Calculated properties

1. AbA BcB-stacked MoSe2 bilayer at 0° twist, bottom-up stacking notation, uppercase anions, clamped-ion calculation with symmetric dual-gate doping and 300 K carriers: rev-vdW-DF2 with spin-orbit coupling (remark: not checked against measurements) fraction of the added charge held by layer 1 from the bottom with the stack doped to 0.3×10¹³ electrons per cm² 0.58, fraction of the added charge held by layer 2 from the bottom with the stack doped to 0.3×10¹³ electrons per cm² 0.42, fraction of the added charge held by layer 1 from the bottom with the stack doped to 1×10¹³ electrons per cm² 0.58, fraction of the added charge held by layer 2 from the bottom with the stack doped to 1×10¹³ electrons per cm² 0.42, fraction of the added charge held by layer 1 from the bottom with the stack doped to 3×10¹³ electrons per cm² 0.56, fraction of the added charge held by layer 2 from the bottom with the stack doped to 3×10¹³ electrons per cm² 0.44